| compound | symmetry | system | functional | result |
|---|---|---|---|---|
| monoclinic Cu2SiS3 | Cc, monoclinic | - | r2SCAN meta-GGA | directionally averaged linear thermal expansion coefficient αL at 100 K 5.6 ×10⁻⁶ K⁻¹; directionally averaged linear thermal expansion coefficient αL at 200 K 9.6 ×10⁻⁶ K⁻¹; directionally averaged linear thermal expansion coefficient αL at 300 K 11.1 ×10⁻⁶ K⁻¹; directionally averaged linear thermal expansion coefficient αL at 400 K 11.7 ×10⁻⁶ K⁻¹; directionally averaged linear thermal expansion coefficient αL at 500 K 12.0 ×10⁻⁶ K⁻¹; directionally averaged linear thermal expansion coefficient αL at 700 K 12.3 ×10⁻⁶ K⁻¹ |
| indium sulfide | P61, hexagonal | temperature: 300 K | r2SCAN+rVV10 | a-axis κph within one 100 nm crystallite 1.1 W/m·K; intragranular κ_lat along the b axis (grain size 100 nm) 1.1 W/m·K; lattice thermal conductivity κL of an individual 100 nm crystallite along the c axis 1.3 W/m·K |